First-principles data

| Crystal | Space group | Case | Functional | Elastic tensor component C11 [GPa] | Elastic tensor component C12 [GPa] | Elastic tensor component C13 [GPa] | Elastic tensor component C33 [GPa] | Elastic tensor component C44 [GPa] |
|---|---|---|---|---|---|---|---|---|
| yttrium gold telluride (YAuTe2) | #164 | fixed YAgTe2 cell | PET-OMat-S+D3(BJ) (machine-learned potential) | 75.18 | 41.70 | 47.75 | 87.99 | 0.39 |